DFT results

orthorhombic Pb2CdSnTe4 (Cccm), +0.8% axial strain in the [100] direction; HSE06; density of states within about 0.4 eV of the Fermi level 0.041 states/eV per atom
tetragonal CrPt6Au (P4/mmm), (001)-layered antiferromagnetic order; r²SCAN; volume 15.3 Å³ per atom
double perovskite Ba2YSbO6 (Fm-3m); r²SCAN; onset of strong absorption (10 per μm) 5.761 eV; reflectance at 589 nm 11.34 %; refractive index at 589 nm 2.016; extinction coefficient at 589 nm 0.000; refractive index at 193 nm 2.855; extinction coefficient at 193 nm 0.725
Lu2S3 (Fddd); mBEEF; onset of strong absorption (10 per μm) 3.267 eV; reflectance at 589 nm 19.56 %; refractive index at 589 nm 2.586; extinction coefficient at 589 nm 0.000; refractive index at 193 nm 2.498
orthorhombic Cu2GeSSe2 (Cmc21); sX-LDA; calculated band gap 1.08 eV
cubic KRuO3 (Pm-3m); mBEEF (remark: doubtful: it includes the strain energy of another functional's geometry); energy of formation -1.31 eV per atom
TiVRh (P2/c), at 20 GPa; TM; density of states within about 0.4 eV of the Fermi level 0.932 states/eV per atom
rhombohedral MgZrO3 (R-3c); RPA@r2SCAN; energy of formation -3.29 eV per atom
hexagonal TiWInC (P63mc); r²SCAN; volume 14.6 Å³ per atom
orthorhombic B4PBiSb2 (Pmm2); PET-MAD-S 1.6 (machine-learned potential) (remark: without LO-TO splitting); top optical phonon 685 cm⁻¹
trigonal IrSeF (P3m1), at the lattice parameters of IrSF; HSE06+D3; mean distance to the nearest neighbour 2.300 Å; mean distance from the Se site to its 3 nearest neighbours 2.329 Å
hexagonal MnNiSn (P63/mmc); PBEsol; calculated band gap 0.00 eV
trigonal KLiAgF6 (P-31c); PBEsol; volume 15.4 Å³ per atom
triclinic HgInBr4 (P-1), at the lattice parameters of HgGaBr4; rev-vdW-DF2; calculated band gap 1.99 eV
rhombohedral SiZr3SnO10 (R3m); r²SCAN (remark: doubtful); hole mass (harmonic mean over directions) 9.331 m_e
orthorhombic K2Cu2TiSe4 (C222); SevenNet-l3i5+D3(BJ) (machine-learned potential); bulk modulus 33 GPa
triclinic ordered HgTe0.5S0.5 (P1), +1.2% axial strain in the [100] direction; PBEsol; lattice constant a 4.448 Å; lattice constant b 7.462 Å; lattice constant c 10.57 Å; density 8.638 g/cm³; mean distance to the nearest neighbour 2.540 Å; shortest distance from Hg to its first shell of neighbours 2.417 Å
β-KrF2 (P42/mnm), under an applied pressure of 8 GPa; r2SCAN+rVV10; volume 15.5 Å³ per atom
monoclinic Ba2SnO2S2 (P21/m); WC; calculated band gap 2.26 eV
Nb5CrN6 (C2/m); PBEsol (remark: not the ground state); density of states within about 0.4 eV of the Fermi level 0.505 states/eV per atom; spin polarisation near the Fermi level 15.41 %; largest spin moment on one atom 2.199 μB
tetragonal NaCu2VS4 (P-42m), +2.4% [110] uniaxial strain, lateral dimensions fixed; LDA; mean electron mass 2.46 electron masses
tetragonal HfNiC2 (P4/nmm); HSE06; volume 10.0 Å³ per atom
GdCu2 (Imma), +1.5% biaxial strain in the (001) plane; HSEsol; calculated band gap 0.00 eV
trigonal Ca2Al2Te5 (P-3m1); LDA; calculated smallest direct gap 0.174 eV
tetragonal Ru2N (I41/amd); LDA; energy of formation 0.30 eV per atom
tetragonal CdIr2Ga2 (P4/mbm); r²SCAN; energy of formation -0.33 eV per atom
monoclinic Mn2Mo (C2/m); r²SCAN (remark: doubtful); density 8.025 g/cm³; mean distance to the nearest neighbour 2.581 Å; lattice constant a 8.923 Å; lattice constant b 4.346 Å; lattice constant c 5.256 Å; β of the conventional cell 123.3 °
RbIF (I4/mmm); LDA (remark: doubtful: it includes the strain energy of another functional's geometry); energy of formation -2.04 eV per atom
rhombohedral Sr3CoZnO6 (R-3c), (0001)-layered antiferromagnetic order; EV93; density of states within about 0.4 eV of the Fermi level 0.353 states/eV per atom; largest spin moment on one atom 0.728 μB
trigonal CsScMnI6 (P312), +1.5% (0001) biaxial strain; CHGNet 0.3.0 (machine-learned potential); volume 48.6 Å³ per atom
hexagonal RbTe (P-62m), under an applied pressure of 2 GPa; r²SCAN; calculated smallest direct gap 1.217 eV
rhombohedral NaCrTe2 (R-3m); PBEsol+DMFT; largest lasting moment of a d shell in the paramagnet 3.433 μB; largest instantaneous moment of a d shell 3.625 μB